First-principles data

HSE06 on r²SCAN+rVV10 geometries gives wurtzite-type Al₀.₇₅Sc₀.₂₅N with yttrium substituted on 16.7% of the cation sites (ε = -3% (biaxial), (0001) film, Al₂₈Sc₁₂Y₈N₄₈ SQS supercell, collective wurtzite-to-wurtzite inversion via the layered-hexagonal geometry) a calculated band gap (at the transition state) of 2.45 eV.
r²SCAN predicts that a pair made of boron at a substitutional site and an oxygen interstitial in diamond cubic Si [No. 227] (charge -1, C1 but nearly Cs symmetry, local vibrational mode: the 5th highest of 5) has a vibrational frequency in the harmonic approximation of 600 cm-1 and a mode wavenumber in the harmonic approximation (defect B as B-10 rather than B-11) of 623 cm-1.
rev-vdW-DF2//r²SCAN+rVV10 predicts that the reaction O(surface) + F2(g) → 2 F(surface) + 1/2 O2(g) on rearranged model of F-containing a-Al₂O₃ with O replaced at an areal density of 1.8 nm⁻² by 2 F per O (surface area of 1.11 nm² per cell) (remark: not checked against measurements; a rebuilt layer, which a real surface needn't reach; one patch of a glass that a learned potential made) has a coverage-averaged reaction energy, 0 → this coverage of -4.38 eV.
ωB97X-D3(BJ) gives gaseous AsCl2(NEtMe)⁻ (doublet, anion of: dichloro(ethylmethylamino)arsine) an As partial atomic charge (Hirshfeld) of 0.17 e, a least positive Hirshfeld partial charge among the chlorine atoms of -0.48 e, a max. Hirshfeld charge on one Cl atom of -0.45 e, a net charge on the NEtMe moiety from Hirshfeld population analysis of -0.24 e, a Hirshfeld spin density on As of 0.75 and a minimum Hirshfeld atomic spin population ρs(Cl) of 0.05.
r²SCAN+rVV10 gives an adatom of Zr on free-standing monolayer 2H-WS2 (remark: the same atoms are lower as another defect; not checked against measurements) a ΔHf for q = 0 with hcp Zr as the reservoir of 3.71 eV.
r²SCAN gives a substitutional beryllium impurity at the silicon site in quartz (SiO₂) [No. 154] (defect charge of -2) (remark: such values missed their lab check) a ΔEB(O 1s) relative to the perfect crystal (initial state, mean of 4 atoms 1.6 Å from the defect centre) of -4.10 eV, a ΔEB(O 1s) relative to the perfect crystal (initial state, mean of 4 atoms 3.5 Å from the defect centre) of -1.85 eV, a ΔEB(O 1s) relative to the perfect crystal (initial state, mean of 2 atoms 3.6 Å from the defect centre) of -1.52 eV and an initial-state O 1s core-level shift ΔEB with respect to the perfect crystal for the atom at 3.9 Å from the defect centre of -1.81 eV.
RPBE//rev-vdW-DF2 predicts that AlCp adsorbed on Al/Rh-terminated RhAl(110) (remark: the same calculation in rev-vdW-DF2 missed its lab check on binding energies) has a harmonic ΔG_ads at 200 °C, 10 Pa of -1.16 eV, a harmonic ΔG_ads at 300 °C, 10 Pa of -0.92 eV and a harmonic ΔG_ads at 400 °C, 10 Pa of -0.68 eV.
LC-ωPBE-D3(BJ)/SMD//B3LYP-D4 with no outer waters predicts that the aqueous conversion of [WO2(C2HO4)(C2H2O4)(OH)(H2O)] (distorted octahedral, singlet, ligand bound by 2 carboxyl O, protonated at carboxyl O ×3) to [WO2(C2HO4)(C2H2O4)(OH)] (octahedral, singlet, ligand bound by 3 carboxyl O, protonated at carboxyl O ×3) (balanced by liquid water; ligand, in any protonation state: oxalate) (remark: not checked against measurements) has a standard ΔG at 25 °C of -10.0 kJ mol⁻¹.
r²SCAN+rVV10 gives polar orthorhombic (Pca21) ZrO₂ with Ti on 6.25% of the cation sites ((001) film with εxx = εyy = +2% in the film plane, one quasirandom Zr₃₀Ti₂O₆₄ supercell, monodomain, index 1 for the long axis, index 3 for the polarization direction relative to fluorite) (remark: not checked against measurements) a stiffness matrix element C44 of 78 GPa, a stiffness matrix element C55 of 55 GPa and a stiffness matrix element C66 of 91 GPa.
optB88-vdW//rev-vdW-DF2 predicts that the surface reaction CH₃CH_ads → CH₂CH_ads + H_ads on single-crystal Cu(111) (remark: the same calculation in rev-vdW-DF2 missed its lab check) has an activation energy (Ea) relative to the adsorbed reactant state of 0.89 eV.
LAK on r²SCAN geometries gives a Ga atom (neighbours O at 1.88, 1.90, 1.93 and 1.99 Å; H at 1.67 Å; nearest metal Zn at 2.93 Å; 1.67 Å from the defect) at interstitial H (charge -1; as H on metal; nearest metals Ga at 1.7 Å, Ga at 2.0 Å, Zn at 2.9 Å, Ga at 2.9 Å and Ga at 3.4 Å) in amorphous InGaZnO4 of low density (5.53 g/cm³) (remark: such values missed their lab check; a learned potential made the glass; usually not the lowest form at this charge; includes a lasting rearrangement of the glass; the sign means little, as η is near 1) a ⁷¹Ga quadrupole coupling constant (C_Q) of 12.6 MHz and an electric field gradient asymmetry parameter of 0.90.
rev-vdW-DF2 predicts that the reaction Ni(EtCp)* + H* → Ni* + EtCpH* on Si-terminated NiSi2(111) (EtCpH: 1-ethylcyclopentadiene) (remark: this method missed its lab check; the path may rise further; only an estimate, as no saddle converged) has an activation energy relative to the separately adsorbed reactants of 1.37 eV.
transition-state theory on optB88-vdW//r²SCAN+rVV10 predicts that the reaction [C2H4O]H* + MoO2Cl2 → [C2H4O]MoO2Cl* + HCl at a full inhibitor layer of ethanol (bound by EtOH → C2H5O* + ½ H2; 4.2 per nm²), less one molecule per cell, on clean platinum (111) surface (lateral cell area 1.67 nm², under 10 Pa of gas) (remark: not checked against measurements; a higher saddle may lie on the way; a lower path may exist; an unconfirmed saddle; with estimated vibrations) has an activation energy for reaction out of the adsorbed state from the Arrhenius equation at 400 °C of 1.01 eV, a log10 of the rate constant from the adsorbed state in s⁻¹ at 400 °C of 5.7, a log10 of the back-reaction rate constant in s⁻¹ at 400 °C of 9.8 and a log10 of the reactive sticking coefficient at 400 °C of -4.9.
GGA-PBEsol gives wurtzite-type AlN with dysprosium substituted on 4.17% of the cation sites (fully relaxed, single Al₄₆Dy₂N₄₈ SQS, single domain) (remark: the same calculation in r2SCAN+rVV10 missed its lab check) a d33 of 7.0 pm/V, a d31 of -2.9 pm/V, a d15 of -3.5 pm/V and a d33,f (clamped film, along c) of 5.00 pm/V.
PBE0-D3(BJ)//ωB97X-D3(BJ) predicts that the gas-phase oxidative addition Ir(EtCp) + HCl → IrH(EtCp)Cl (remark: the same calculation in ωB97M-V missed its lab check on transition metals' reaction enthalpies; strong spin-orbit coupling is left out) has an enthalpy of reaction at 298 K of -349.4 kJ mol⁻¹.
r²SCAN gives wurtzite-type AlN with yttrium substituted on 25% of the cation sites (σ = 0, Al₃₆Y₁₂N₄₈ SQS (one configuration), homogeneous P reversal, wurtzite → h-BN-like → inverted wurtzite) (remark: the same calculation in r2SCAN+rVV10 missed its lab check; real films switch at far lower fields) an Ec,int from the path's maximum slope, forward direction of 28.2 MV/cm and a homogeneous-switching coercive field from the path's steepest slope, backward of 25.7 MV/cm.
r²SCAN gives an O atom (bonded to 1 In and 3 Ga at 1.87 to 2.29 Å) in non-crystalline In-Ga oxide of metal composition In:Ga = 1:2 (melt-quench model no. 1, without defects) (remark: such values missed their lab check; a learned potential made the glass) a ¹⁷O NMR quadrupolar coupling parameter C_Q of -2.91 MHz and an electric field gradient asymmetry parameter of 0.48.
GGA-PBEsol predicts that Ru [No. 194] (tensile axis ∥ [101̄0], all other σij = 0) (remark: not checked against measurements) has an engineering strain corresponding to the ideal tensile strength of 16.2 %.
HISS gives H interstitial near the interface of SiO₂ and Si₀.₇₅Ge₀.₂₅(001) strained to Si (0.9 Å into the Si0.75Ge0.25 from interface 2, bonded to 2 Si at charge +1, bonded to 1 Si at charge -1, Fermi level at the VBM of Si0.75Ge0.25, against H2 molecules) (remark: one site in one model; not checked against measurements) a formation energy, charge state +1 of 0.58 eV, a formation energy, charge state 0 of 1.56 eV and a formation energy, charge state -1 of 2.23 eV.
r²SCAN+rVV10 gives ZnEt2 adsorbed on bare β-Mo2N(001) (molecularly adsorbed at 0.69 per nm²) (remark: the surface is metastable, as it has a lower form; at best metastable, as a reacted form is lower in r2SCAN+rVV10) a net Bader charge of the adsorbate of -0.39 e and a change in work function on adsorption (ΔΦ) of -0.15 eV.
PBEsol ΔSCF on r²SCAN+rVV10 geometries gives a Ga atom (in C4H10Ga; bonded to 2 C, and to 3 Co of the surface) of reacted GaEt3 (split into C4H10Ga (on Co) and C2H5 (on Co)) on bare Co(0001) (coverage 1.19 per nm²) (remark: not checked against measurements; other products may be lower) a core-level Ga 2p3/2 binding-energy shift (relative to Ga bonded to 3 C in gaseous GaEt3, after adding the adsorbate-free surface's work function) of -1.60 eV.
PBEsol ΔSCF on HSE06 geometries predicts that an O atom (bonded to 3 Si at 1.69 to 1.75 Å; 4.0 Å from the defect's centre; 0.4 Å into the amorphous SiO2 from the interface) at an O vacancy (charge +2; 2.7 Å into the amorphous SiO2 from the interface) in a stack of SiO₂-covered Si₃N₄ (remark: atoms' shifts narrowly missed their lab check; one small model of the interface) has a ΔBE (O 1s, same atom, with defect minus without) of 3.12 eV, a ΔEB^initial(O 1s) vs. the same atom without the defect of 3.24 eV and a final-state component of the O 1s CLS vs. the same atom in the defect-free cell of -0.12 eV.
r²SCAN+rVV10 gives a short-circuited capacitor of tetragonal P4mm KNbO₃(001) with TiN(001) electrodes (17 cation planes thick, ending in NbO2, rock-salt TiN strained to fit the film, abrupt single-domain model) (remark: not checked against measurements; the electrode is strained by up to 6.0%; carriers spilled into the film in r2SCAN+rVV10, so barriers and fields reflect a pinned band edge, not the interface) a normalized out-of-plane polarization P/P_bulk in the middle of the film of 86 %.
ωB97M-V//ωB97X-D3(BJ) predicts that gaseous ZrCl4(AsH3) (name: (arsine)tetrachlorozirconium) has a weight of Cl-centered 3p orbitals in the vertical-ionization hole orbital of 48 %, a weight of As-centered 4p orbitals in the vertical-ionization hole orbital of 34 %, a weight of As-centered 4s orbitals in the vertical-ionization hole orbital of 8 %, a weight of H-centered 1s orbitals in the vertical-ionization hole orbital of 7 % and a root-mean-square orbital radius r_rms of the electron removed by vertical ionization of 2.5 angstrom.